Calculated properties

Task: estimate the rev-vdW-DF2 result for the reaction SiH2I2* → SiH2I* + I* on Si-terminated tetragonal MoSi2(112) precovered with 16.9 Si per nm² (1.24 nm² cell) (remark: this method missed its lab check on clean surfaces' barriers; the layer has a lower arrangement that the search missed; the surface itself rearranges; counts from the reactant's rearranged layer).
Answer: ETS relative to the gas-phase reactant -0.49 eV and transition-state energy relative to that on the clean surface, both referenced to the gas phase -0.03 eV

Q: What does transition-state theory on ωB97M-V//r²SCAN+rVV10 give for Si3H8 adsorbed on OH-terminated amorphous Al2O3 (7.2 OH nm⁻²) (1.11 nm² cell) (remark: not checked against measurements; includes a surface proton's move; one patch of a glass that a learned potential made; the slab has a lower form)?
A: The Arrhenius activation energy Ea,des for desorption of the intact molecule, T = 250 °C is 0.82 eV, the 150 °C rate constant for desorption as the intact molecule, as log10(k/s⁻¹) is 7.5, the 250 °C rate constant for desorption as the intact molecule, as log10(k/s⁻¹) is 9.4, the 350 °C rate constant for desorption as the intact molecule, as log10(k/s⁻¹) is 10.7 and the 450 °C rate constant for desorption as the intact molecule, as log10(k/s⁻¹) is 11.5.

Q: What does DFT (PBEsol) give for La/Nb co-doped tetragonal HfO2 (P42/nmc) with 6.25% La and 6.25% Nb on the cation sites (clamped to the polar phase's (001) plane at -2% biaxial strain, in its own lowest orientation, one quasi-random Hf28La2Nb2O64 cell) (remark: not checked against measurements; the tetragonal cell is distorted, and is tetragonal only on average)?
A: The shortest axis of the pseudocubic unit cell is 4.955 angstrom, the pseudocubic lattice parameter bpc, with apc ≤ bpc ≤ cpc is 5.147 angstrom and the longest cell edge in the pseudocubic setting is 5.284 angstrom.

Q: What does r²SCAN+rVV10 give for the reaction Al* + 3 F* + Hhfac(g) → Al vacancy + AlF2(hfac)(g) + HF(g) at a top Al atom (originally bonded to 5 F) on AlF3 in amorphous form (1.39 nm² cell) (remark: this method missed its lab check on which materials etch; one site of one small amorphous model)?
A: The net reaction energy per atom removed is 3.44 eV.

Q: What does a mean-field microkinetic model on r²SCAN+rVV10//rev-vdW-DF2 (worse than guessing on published processes) give for thermal ALD of CoSi2 on Si-terminated CoSi2(111) from Co2(CO)8, then SiH4, then H2 (doses: 10 Pa for 2 s then 100 Pa for 10 s then 100 Pa for 10 s, with 5 s purges) (remark: this model missed its lab check; growth from the precursor alone may be false; the model has no sink for the precursor's carbon, so any that stays limits growth; no growth of CoSi2, with solid SiO2 favoured; that may be false, as this functional puts deposition too far uphill)?
A: The net Co GPC at 200 °C is 0.00 atoms/nm² and the net Si GPC at 200 °C is 0.00 atoms/nm².

Q: What does B2GP-PLYP-D3(BJ)//ωB97X-D3(BJ) give for the dissociative attachment process e + NbF2Cl → F + NbFCl⁻ in the gas phase (remark: not checked against measurements; a ground state's spin is unsure)?
A: The thermodynamic threshold (T = 0 K) is 4.73 eV.

Q: What does harmonic transition-state theory on rev-vdW-DF2 give for the carbon-depositing step CCN* → CN* + C* on aluminum-terminated RuAl(100) (remark: this method missed its lab check on barriers)?
A: The 200 °C forward rate constant, log10(k/s⁻¹) is -5.6, the 300 °C forward rate constant, log10(k/s⁻¹) is -2.3, the 400 °C forward rate constant, log10(k/s⁻¹) is 0.0 and the log10 of the site-normalized backward rate constant in s⁻¹ at unit coverages, 300 °C is 3.1.

Q: What does HSE06 on r²SCAN geometries give for an In atom (bonded to 6 O; 2.73 Å from the defect) at interstitial H (charge -1; as a hydroxyl; nearest metals Zn at 2.4 Å, In at 2.6 Å, In at 2.7 Å, In at 2.7 Å and In at 2.8 Å) in amorphous indium gallium zinc oxide with an atomic ratio of In:Ga:Zn = 5:1:3 (remark: such values missed their lab check, which had only other elements; a learned potential made the glass; it may ionize in a larger cell; metals trap two of the electrons, and in HSE06 such forms are almost never as stable as charge +1; the sign means little, as η is near 1)?
A: The ¹¹⁵In C_Q is -185 MHz.

Task: estimate the PBE0-D3(BJ) result for the gas-phase reaction GaMe3(NH3) → GaMe3 + NH3 (remark: this method missed its lab check).
Answer: BDE_298 65.4 kJ/mol and molar reaction entropy Δ_rS_m at 298 K and 1 bar 142 J/(mol K)

Task: estimate the DD-PBE0 on HSE06 geometries result for substitutional Cu on the Ti site in anatase (TiO2) (charge 0, spin 3/2, about C2v symmetry) (remark: a lower, rearranged state exists).
Answer: net unpaired spin on all copper atoms combined 1.04 electrons, net unpaired spin on all oxygen atoms combined 1.97 electrons and net unpaired spin on all titanium atoms combined -0.01 electrons

Q: What does HSE06 on r²SCAN+rVV10 geometries give for vacancy-compensated Ca-doped zinc-blende GaN (12.5% of cation sites substituted, 4.17% of N sites vacant) (stress-free, one quasi-random Ga42Ca6N46 cell) (remark: not checked against measurements)?
A: The VBM relative to wurtzite, aligned at the anions is 0.09 eV and the CBM offset from the wurtzite phase with alignment at the anions is 0.47 eV.

Q: What does HSE06-D3//r²SCAN+rVV10 give for SiCl4 adsorbed on Ge(111), with one Cl on each top Ge atom (coverage 0.80 per nm², intact) (remark: not checked against measurements)?
A: The adsorbate binding energy Eb (more negative = stronger binding) is -0.36 eV.

Task: estimate the PBEsol on r²SCAN+rVV10 geometries result for an m-phase (P21/c) ZrO2(001) capacitor with Ru(0001) top and bottom electrodes shorted together (8 cation planes thick, clamped to the polar phase's lattice, twofold axis a along the polar phase's long axis, hcp Ru strained to fit the film, abrupt single-domain model) (remark: not checked against measurements; the electrode is strained by up to 5.5%).
Answer: energy relative to the same capacitor with the film in the polar phase -42 meV per formula unit and part of the energy relative to the polar capacitor that comes from the two interfaces and the field 0.04 J/m²

Task: estimate the one-shot HSE06 on r²SCAN+rVV10 orbitals and geometries result for a vacuum-separated Hf0.5Zr0.5O2 (100) slab containing 12 cation planes and constructed from the antipolar orthorhombic structure (space group Pbca) (indexed on a 10.0 × 5.2 × 5.1 Å cell, Hf and Zr in alternate planes, bare) (remark: not checked against measurements; the k-mesh can miss a band edge).
Answer: mean electron affinity χ of the two faces, referenced to the bulk conduction band minimum 2.84 eV

Task: estimate the DFT (r2SCAN) result for an In atom (bonded to 5 O; to 6 O without the defect; 3.89 Å from the defect) at interstitial H (charge -1; as a hydroxyl; nearest metals Ga at 2.4 Å, In at 2.6 Å, In at 2.7 Å, Ga at 2.8 Å and Ga at 2.9 Å) in amorphous In-Ga oxide (In:Ga = 1:1) (remark: not checked against measurements; a learned potential made the glass; the structure isn't a minimum in HSE06; metals trap two of the electrons, and in HSE06 such forms are almost never as stable as charge +1; includes a lasting rearrangement of the glass; without the cell's charged background, about 0.2 eV higher per unit of positive charge; with the core hole its sign may differ).
Answer: initial-state indium 1s core-electron binding energy minus its mean value in the film without defects 0.23 eV and In 1s binding energy shift without final-state effects, relative to the same atom in the absence of the defect -0.23 eV

Q: What does DFT (r2SCAN) give for a Ga atom (bonded to 4 O; 3.27 Å from the defect) at an O vacancy (charge +2; the missing O was bonded to 1 In, 1 Ga and 1 Zn; nearest metals Zn at 2.4 Å, In at 2.9 Å, Ga at 3.2 Å, Ga at 3.3 Å and Ga at 3.4 Å) in amorphous indium gallium zinc oxide with an atomic ratio of In:Ga:Zn = 1:3:2 (remark: such values missed their lab check; a learned potential made the glass)?
A: The C_Q(⁷¹Ga) is 23.3 MHz and the EFG asymmetry parameter η is 0.36.